Simulation summary

DFT (PBEsol) run on PbLi₄Sb₂ in R3̄m, #166 finished: elastic constant C13 = 22.14 GPa, elastic constant C33 = 56.37 GPa, elastic constant C44 = 18.46 GPa, Poisson's ratio (Hill average) = 0.235, longitudinal speed of sound in a polycrystal = 3.514 km/s, transverse speed of sound in a polycrystal = 2.068 km/s
DFT (PBEsol) run on PbPt₄Ti₄Si₃ in I4̄2m, #121 finished: elastic constant C13 = 135.1 GPa, elastic constant C33 = 233.2 GPa, elastic constant C44 = 83.60 GPa, Poisson's ratio (Hill average) = 0.322, longitudinal speed of sound in a polycrystal = 5.066 km/s, transverse speed of sound in a polycrystal = 2.596 km/s
HSE06 hybrid DFT run on TiScMg in P3m1, #156 finished: elastic constant C13 = 14.02 GPa, elastic constant C33 = 159.2 GPa, elastic constant C44 = 35.84 GPa, Poisson's ratio (Hill average) = 0.229, longitudinal speed of sound in a polycrystal = 6.260 km/s, transverse speed of sound in a polycrystal = 3.713 km/s
BEEF-vdW run on Y₂MgTe₄ in R3̄m, #166 finished: elastic constant C13 = 4.66 GPa, elastic constant C33 = 17.69 GPa, elastic constant C44 = 4.94 GPa, Poisson's ratio (Hill average) = 0.232